DFT results

compound & case & theory & remark & ⁷¹Ga NMR quadrupolar coupling parameter C_Q [MHz] & EFG asymmetry parameter η \\
\hline
amorphous InGaZnO4 & Ga atom (bonded to 4 O; 2.75 Å from the defect) at interstitial H (charge -1; as a hydroxyl; nearest metals In at 2.6 Å, Zn at 2.6 Å, Ga at 2.7 Å, Ga at 2.8 Å and In at 3.0 Å) & r2SCAN & such values missed their lab check; a learned potential made the glass; metals trap two of the electrons, and in HSE06 such forms are almost never as stable as charge +1; includes a lasting rearrangement of the glass & 13.0 & 0.68 \\